Simulation summary

orthorhombic Ca₃SiO [Imma], Cr_Ca center (10-fold site), 16.7% Cr by PBEsol+U+SOC -> calculated HOMO-LUMO energy gap ΔEHL 0.000 eV
monoclinic Bi₂SrO₄ [C2/m], Pd_Bi center (site 2 of 2), 12.5% Pd by HSE06 -> calculated HOMO-LUMO energy gap ΔEHL 1.732 eV, total spin magnetic moment of the cell 1 Bohr magnetons, maximum site-projected spin moment 0.396 Bohr magnetons
monoclinic ordered AlP₀.₈Sb₀.₂ [Cm], Pᵢ× center, 30-atom cell by HSE06 -> calculated HOMO-LUMO energy gap ΔEHL 0.000 eV
GaS [R-3m], Pb substituting for S, 1 in 14 by rVV10 -> calculated HOMO-LUMO energy gap ΔEHL 0.000 eV
ZrP2S6 [P42/m], Pb substituting for P, 1 in 8 by HSE06 -> calculated HOMO-LUMO energy gap ΔEHL 1.361 eV, total spin magnetic moment of the cell 1 Bohr magnetons, maximum site-projected spin moment 0.295 Bohr magnetons
tetragonal FeLa₂BaS₅ [I4/mcm], Al_Fe center, 1 in 4 by PBEsol (remark: doubtful: it relaxed to a cell whose proportions differ from the given one's by over 8%) -> calculated HOMO-LUMO energy gap ΔEHL 0.000 eV
triclinic Ga₄In₃Sb₇ [P1], V_Sb× center (site 7 of 7), 28-atom cell by HSE06 -> calculated HOMO-LUMO energy gap ΔEHL 0.000 eV
2H-WTe₂, As_W center, 1 in 8 by r²SCAN+rVV10 -> calculated HOMO-LUMO energy gap ΔEHL 0.000 eV
monoclinic ordered Cs₀.₄Li₀.₆Br [C2/m], S_Br center (4-fold site), 1 in 15 by CAM-B3LYP -> calculated HOMO-LUMO energy gap ΔEHL 5.535 eV, total spin magnetic moment of the cell 1 Bohr magnetons, maximum site-projected spin moment 0.488 Bohr magnetons
tetragonal ordered In₀.₆Al₀.₄N [I4̄m2], V_Al× center, 50-atom cell by LDA -> calculated HOMO-LUMO energy gap ΔEHL 0.155 eV
Ruddlesden-Popper Ba2ZrO4 [I4/mmm], V substituting for Zr, 1 in 5 by HISS -> calculated HOMO-LUMO energy gap ΔEHL 4.487 eV, total spin magnetic moment of the cell 1 Bohr magnetons, maximum site-projected spin moment 0.864 Bohr magnetons
orthorhombic SnSr₂O₄ [Cmce], Rb_Sr center, 1 in 8 by TPSSh -> calculated HOMO-LUMO energy gap ΔEHL 1.654 eV, total spin magnetic moment of the cell 1 Bohr magnetons, maximum site-projected spin moment 0.516 Bohr magnetons
orthorhombic WYN₃ [Cmcm], Wᵢ× center, 30-atom cell by B3PW91 -> calculated HOMO-LUMO energy gap ΔEHL 1.400 eV
rhombohedral Cr₂Ba₃S₆ [R3̄c], La_Ba center, 1 in 12 by BEEF-vdW (remark: not the ground state) -> calculated HOMO-LUMO energy gap ΔEHL 0.227 eV
cubic PdFr₂Br₆ [Fm3̄m], Cu_Pd center, 1 in 4 by HLE16 -> calculated HOMO-LUMO energy gap ΔEHL 0.000 eV
hexagonal LiO [P63/mmc], Mg substituting for Li (site 2 of 2), 1 in 16 by DSH -> calculated HOMO-LUMO energy gap ΔEHL 1.409 eV, total spin magnetic moment of the cell 1 Bohr magnetons, maximum site-projected spin moment 0.139 Bohr magnetons